First-principles data

wurtzite gallium mononitride, nitrogen antisite on the gallium site, charge +3, spin 1/2, about Cs symmetry, nucleus: Ga with 4 N at 1.93 to 1.95 Å, 1.95 Å from the atom with the most spin by r2SCAN on HSE06 geometries -> quadrupole coupling eQVzz/h of ⁶⁹Ga 12.3 MHz, net spin on the atom (in its Voronoi cell) -0.004 electrons